Calculated properties

Q: What does r2SCAN meta-GGA give for orthorhombic MoPO4 [Pnma]?
A: The B_0 is 124 GPa.